Zn4Hg3S6Se [R3m], at 1 GPa
functional: r2SCAN meta-GGA
computed minimum direct energy gap: 0.325 eV